{"compound": "ordered AlP0.25As0.75", "space_group": "C2/m", "method": "PET-OMat-S (machine-learned potential)", "volume [Å3/atom]": 18}
{"compound": "GeZr2O6", "space_group": "Cm", "method": "TASK", "CBM effective mass [m₀]": 0.83}
{"compound": "CaAgZnSi2", "space_group": "I-4m2", "system": "-1.5% biaxial strain in the (001) plane", "method": "DFT-PBEsol", "remark": "without LO-TO splitting", "ω_max(Γ) [cm⁻¹]": 457}
{"compound": "Ti4CuAl3", "space_group": "P3m1", "method": "DFT (r2SCAN)", "DOS within ~0.2 eV of E_F [states/eV per atom]": 0.812}
{"compound": "LaAgZnIn", "space_group": "F-43m", "method": "vdW-DF3-opt2", "volume [Å3/atom]": 22}
{"compound": "Fr2RbH3", "space_group": "I4/mmm", "method": "DD-r²SCANH", "calculated lowest direct band-gap energy E_dir [eV]": 4.377}
{"compound": "ordered KLi2As0.5Sb0.5", "space_group": "Pmm2", "method": "DFT (r2SCAN)", "volume [Å3/atom]": 25}
{"compound": "Na2LiVS2Se2", "space_group": "P2", "method": "vdW-DF2", "volume [Å3/atom]": 37}
{"compound": "Ta2S5", "space_group": "Cmmm", "method": "DFT-PBEsol", "K_0 [GPa]": 81}
{"compound": "VTaNbIr", "space_group": "F-43m", "system": "on the lattice of TiTaNbIr", "method": "DFT-PBEsol", "DOS within ~0.2 eV of E_F [states/eV per atom]": 0.627}
{"compound": "molybdenum", "system": "+1% uniaxial strain along [110], other dimensions held", "method": "HLE17", "DOS within ~0.2 eV of E_F [states/eV per atom]": 0.746, "Fermi-surface average of v_F [10⁵ m/s]": 7.553}
{"compound": "PbNbNO2", "space_group": "I4cm", "method": "SCAN", "hole effective mass (harmonic mean over directions) [m₀]": 0.437}
{"compound": "CrIr5", "space_group": "Cmmm", "method": "hybrid DFT (HSE06)", "remark": "without LO-TO splitting", "ω_max(Γ) [cm⁻¹]": 265}
{"compound": "ordered LiNbSe1.5S0.5", "space_group": "P3m1", "system": "+1.5% uniaxial strain along [11-20]", "method": "PET-OMAD-S+D3(BJ) (machine-learned potential)", "volume [Å3/atom]": 16}
{"compound": "ZrHfRu2", "space_group": "Fm-3m", "system": "on the lattice of ZrNbRu2", "method": "DFT (r2SCAN)", "electron-phonon coupling constant λ": 0.135, "electron mean free path λ (300 K) [nm]": 39.47}
{"compound": "W2Se3Te", "space_group": "P3m1", "method": "rVV10", "volume [Å3/atom]": 23}